formula  case  functional  remark  shortest interatomic distance from Sr [Å]
single Sr impurity atom in fluorosilicate glass (FSG) (SiOF) with 7% F  q = +2, ensemble mean over amorphous models, lowest-energy site in each  DFT-r2SCAN  this method missed its lab check; the glass is a bond-switching model  2.55
interstitial Sr in amorphous Al2O3  q = +2, ensemble mean over amorphous models, lowest-energy site in each  DFT-r2SCAN  this method missed its lab check; a learned potential made the glass  2.35
interstitial Sr atom in amorphous hydrogenated silicon nitride, a-SiN:H, containing 20 at.% H  q = 0, ensemble mean over amorphous models, lowest-energy site in each  DFT-r2SCAN  this method missed its lab check; the glass is a bond-switching model; the guest binds to a flaw of the glass in some cells  2.45
Sr_i in CDO (SiCOH), CH3/Si = 2/3  q = 0, ensemble mean over amorphous models, lowest-energy site in each  DFT-r2SCAN  this method missed its lab check; the glass is a bond-switching model  2.32
interstitial Sr in amorphous Si3N4  q = 0, ensemble mean over amorphous models, lowest-energy site in each  DFT-r2SCAN  this method missed its lab check; a learned potential made the glass; the guest binds to a flaw of the glass in some cells  2.46